{"formula": "organosilicate glass (SiCOH) with two methyl groups to three Si (modelled as Si27C18O45H54)", "case": "one NH3 molecule, at one cell's bottleneck, centred 1.9 Å from the nearest atom of the undisturbed glass, closest contact H to H 2.11 Å", "xc": "r2SCAN+rVV10", "remark": "not checked against measurements; the glass is a bond-switching model; what the saddle joins is unconfirmed; the barrier is only a lower bound for its path; a lower path may be missing", "ETS − E_gas for permeation (TS: highest point of the easiest path through the glass, gas: free-gas reference state) [eV]": -0.06, "diffusion energy barrier ΔE_diff (top of the easiest pathway through the glass, with the lowest-energy site as zero) [eV]": 0.35, "ΔZPE (permeation barrier) [eV]": 0.07}
{"formula": "hydrogenated a-SiCN containing 39 atom % H (Si36N22C28H54 supercell)", "case": "one CO molecule", "xc": "r2SCAN+rVV10", "remark": "not checked against measurements; the glass is a bond-switching model; for the intact gas, which may also react with the glass; in some cells the gas only turns or shifts at the saddle", "activation energy for permeation, from the gas phase to the top of the easiest path through the glass (median of 5 cells) [eV]": 0.37, "activation energy for permeation with ZPE correction (peak of the most favourable route through the glass, measured from the free gas, median across 5 cells) [eV]": 0.41, "median of ETS − E_min for diffusion over 5 cells (TS: highest point of the easiest path through the glass, min: lowest-energy site) [eV]": 0.56, "diffusion barrier including zero-point energy, from the lowest-energy site to the top of the easiest path through the glass (median over 5 cells) [eV]": 0.56}
{"formula": "amorphous SiO2 of ordinary density, built by bond switching", "case": "one NH3 molecule", "xc": "rev-vdW-DF2 on r2SCAN+rVV10 geometries", "remark": "not checked against measurements; the glass is a bond-switching model; in some cells a lower path may be missing", "activation energy for permeation, from the gas phase to the top of the easiest path through the glass (median of 5 cells) [eV]": 0.43, "median of ETS − E_min for diffusion over 5 cells (TS: highest point of the easiest path through the glass, min: lowest-energy site) [eV]": 1.12}
{"formula": "CH2-bridged OSG (SiCOH) with CH2 at 25% of the bridging sites (modeled as Si32C16O48H32)", "case": "one CO molecule, single-cell bottleneck in a ring containing 7 silicon and 7 oxygen atoms, center-to-nearest-atom distance 2.46 Å in the pristine glass, closest approach 2.69 Å between C and O", "xc": "r2SCAN+rVV10", "remark": "not checked against measurements; the glass is a bond-switching model", "ETS − E_gas for permeation (TS: highest point of the easiest path through the glass, gas: free-gas reference state) [eV]": 0.34, "diffusion energy barrier ΔE_diff (top of the easiest pathway through the glass, with the lowest-energy site as zero) [eV]": 0.61, "ΔZPE (permeation barrier) [eV]": 0.05}
{"formula": "amorphous Si2N2O", "case": "one He atom, at one cell's bottleneck, in a ring of 5 Si, 3 N and 2 O atoms, centred 1.58 Å from the nearest atom of the undisturbed glass, closest contact He to O 1.99 Å", "xc": "r2SCAN+rVV10", "remark": "not checked against measurements; a learned potential made the glass", "ETS − E_gas for permeation (TS: highest point of the easiest path through the glass, gas: free-gas reference state) [eV]": 1.55, "diffusion energy barrier ΔE_diff (top of the easiest pathway through the glass, with the lowest-energy site as zero) [eV]": 1.55, "ΔZPE (permeation barrier) [eV]": 0.09}
{"formula": "sp²-bonded amorphous phase of BN", "case": "one Kr atom, diffusion bottleneck in one simulation cell, ring of 7 B + 7 N, center 0.92 Å from the nearest unperturbed host atom, closest contact d(Kr–B) = 1.93 Å", "xc": "r2SCAN+rVV10", "remark": "not checked against measurements; the glass is a bond-switching model; bonds of the glass change", "ETS − E_gas for permeation (TS: highest point of the easiest path through the glass, gas: free-gas reference state) [eV]": 6.45, "diffusion energy barrier ΔE_diff (top of the easiest pathway through the glass, with the lowest-energy site as zero) [eV]": 6.71, "ΔZPE (permeation barrier) [eV]": 0.03}
{"formula": "hydrogenated amorphous silicon, with 10% H (modelled as H12Si108)", "case": "one HF molecule, at one cell's bottleneck, in a ring of 16 Si atoms, centred 1.39 Å from the nearest atom of the undisturbed glass, closest contact H to H 1.22 Å", "xc": "rev-vdW-DF2 on r2SCAN+rVV10 geometries", "remark": "not checked against measurements; a learned potential made the glass; for the intact gas, which may also react with the glass", "ETS − E_gas for permeation (TS: highest point of the easiest path through the glass, gas: free-gas reference state) [eV]": 0.75, "diffusion energy barrier ΔE_diff (top of the easiest pathway through the glass, with the lowest-energy site as zero) [eV]": 1.01}
{"formula": "phosphosilicate glass with one P to eight Si (modelled as Si32P4O74)", "case": "one CH4 molecule, at one cell's bottleneck, centred 2.08 Å from the nearest atom of the undisturbed glass, closest contact H to O 2.08 Å", "xc": "rev-vdW-DF2 on r2SCAN+rVV10 geometries", "remark": "not checked against measurements; the glass is a bond-switching model", "ETS − E_gas for permeation (TS: highest point of the easiest path through the glass, gas: free-gas reference state) [eV]": 1.31, "diffusion energy barrier ΔE_diff (top of the easiest pathway through the glass, with the lowest-energy site as zero) [eV]": 1.63}
{"formula": "amorphous SiO2 with one OH group to six Si (modelled as Si36O75H6)", "case": "one NH3 molecule, at one cell's bottleneck, centred 0.6 Å from the nearest atom of the undisturbed glass, closest contact H to O 2.01 Å", "xc": "r2SCAN on r2SCAN+rVV10 geometries", "remark": "not checked against measurements; the glass is a bond-switching model; what the saddle joins is unconfirmed; the barrier is only a lower bound for its path; a lower path may be missing", "ETS − E_gas for permeation (TS: highest point of the easiest path through the glass, gas: free-gas reference state) [eV]": 0.74, "diffusion energy barrier ΔE_diff (top of the easiest pathway through the glass, with the lowest-energy site as zero) [eV]": 1.39}
{"formula": "amorphous organosilicate dielectric (SiCOH) averaging 0.33 methyl groups per silicon atom (simulated as Si30C10O55H30)", "case": "one HF molecule, at the bottleneck of one simulation cell, centered 2.5 Å from the nearest atom of the unperturbed glass, shortest guest–host contact H···O 2.26 Å", "xc": "PBE0-D3(BJ) on r2SCAN+rVV10 geometries", "remark": "not checked against measurements; the glass is a bond-switching model; a lower path may be missing", "ETS − E_gas for permeation (TS: highest point of the easiest path through the glass, gas: free-gas reference state) [eV]": -0.20, "diffusion energy barrier ΔE_diff (top of the easiest pathway through the glass, with the lowest-energy site as zero) [eV]": 0.30}
{"formula": "a-Al2O3", "case": "one Kr atom, at the bottleneck of one simulation cell, centered 1.73 Å from the nearest atom of the unperturbed glass, shortest guest–host contact Kr···O 2.57 Å", "xc": "PBE0-D3(BJ) on r2SCAN+rVV10 geometries", "remark": "not checked against measurements; a learned potential made the glass; bonds of the glass change; the gas only turns or shifts at the saddle; one of the path's saddles is unconfirmed, so the barrier may be too low; a lower path may be missing", "ETS − E_gas for permeation (TS: highest point of the easiest path through the glass, gas: free-gas reference state) [eV]": 6.88, "diffusion energy barrier ΔE_diff (top of the easiest pathway through the glass, with the lowest-energy site as zero) [eV]": 4.62}
{"formula": "Si22C22O33H66 supercell representing low-k OSG (SiCOH) with one terminal methyl per Si", "case": "one HF molecule, single-cell bottleneck, center-to-nearest-atom distance 1.59 Å in the pristine glass, closest gas–glass approach 1.98 Å between H and H", "xc": "r2SCAN on r2SCAN+rVV10 geometries", "remark": "not checked against measurements; the glass is a bond-switching model", "ETS − E_gas for permeation (TS: highest point of the easiest path through the glass, gas: free-gas reference state) [eV]": 0.09, "diffusion energy barrier ΔE_diff (top of the easiest pathway through the glass, with the lowest-energy site as zero) [eV]": 0.49}
{"formula": "hydrogenated amorphous silicon nitride (SiN:H) with 20% H (modelled as Si44N62H26)", "case": "one CH4 molecule, at one cell's bottleneck, in a ring of 9 Si and 9 N atoms, centred 1.72 Å from the nearest atom of the undisturbed glass, closest contact H to H 1.74 Å", "xc": "rev-vdW-DF2 on r2SCAN+rVV10 geometries", "remark": "not checked against measurements; the glass is a bond-switching model", "ETS − E_gas for permeation (TS: highest point of the easiest path through the glass, gas: free-gas reference state) [eV]": 1.92, "diffusion energy barrier ΔE_diff (top of the easiest pathway through the glass, with the lowest-energy site as zero) [eV]": 2.33}
{"formula": "amorphous Si4O5N2", "case": "one NH3 molecule, at one cell's bottleneck, in a ring of 8 Si, 4 N and 4 O atoms, centred 1.95 Å from the nearest atom of the undisturbed glass, closest contact H to O 2.32 Å", "xc": "rev-vdW-DF2 on r2SCAN+rVV10 geometries", "remark": "not checked against measurements; a learned potential made the glass", "ETS − E_gas for permeation (TS: highest point of the easiest path through the glass, gas: free-gas reference state) [eV]": 0.66, "diffusion energy barrier ΔE_diff (top of the easiest pathway through the glass, with the lowest-energy site as zero) [eV]": 2.49}
{"formula": "amorphous silicon oxycarbide with 9% C and no H (modelled as Si42C10O64)", "case": "one CO2 molecule, at one cell's bottleneck, in a ring of 7 Si and 7 O atoms, centred 2.27 Å from the nearest atom of the undisturbed glass, closest contact C to O 2.43 Å", "xc": "r2SCAN on r2SCAN+rVV10 geometries", "remark": "not checked against measurements; the glass is a bond-switching model; for the intact gas, which may also react with the glass", "ETS − E_gas for permeation (TS: highest point of the easiest path through the glass, gas: free-gas reference state) [eV]": 1.03, "diffusion energy barrier ΔE_diff (top of the easiest pathway through the glass, with the lowest-energy site as zero) [eV]": 1.27}
{"formula": "borophosphosilicate glass with three B and two P to 14 Si (modelled as Si28B6P4O75)", "case": "one NO molecule", "xc": "r2SCAN on r2SCAN+rVV10 geometries", "remark": "not checked against measurements; the glass is a bond-switching model; the search can miss sites where the gas takes an electron or reacts", "activation energy for permeation, from the gas phase to the top of the easiest path through the glass (median of 5 cells) [eV]": 0.74, "median of ETS − E_min for diffusion over 5 cells (TS: highest point of the easiest path through the glass, min: lowest-energy site) [eV]": 0.84}
{"formula": "amorphous SiC:H with a hydrogen content of 42 at.% (simulation cell Si40C44H60)", "case": "one Xe atom, at the bottleneck of one simulation cell, centered 1.59 Å from the nearest atom of the unperturbed glass, shortest guest–host contact Xe···H 2.15 Å", "xc": "r2SCAN on r2SCAN+rVV10 geometries", "remark": "not checked against measurements; the glass is a bond-switching model", "ETS − E_gas for permeation (TS: highest point of the easiest path through the glass, gas: free-gas reference state) [eV]": 3.36, "diffusion energy barrier ΔE_diff (top of the easiest pathway through the glass, with the lowest-energy site as zero) [eV]": 2.36}
{"formula": "fluorosilicate glass (SiOF) with 7% F (modelled as Si36F8O68)", "case": "one Cl2 molecule, at one cell's bottleneck, in a ring of 9 Si and 9 O atoms, centred 2.36 Å from the nearest atom of the undisturbed glass, closest contact Cl to O 2.72 Å", "xc": "rev-vdW-DF2 on r2SCAN+rVV10 geometries", "remark": "not checked against measurements; the glass is a bond-switching model", "ETS − E_gas for permeation (TS: highest point of the easiest path through the glass, gas: free-gas reference state) [eV]": 1.06, "diffusion energy barrier ΔE_diff (top of the easiest pathway through the glass, with the lowest-energy site as zero) [eV]": 1.48}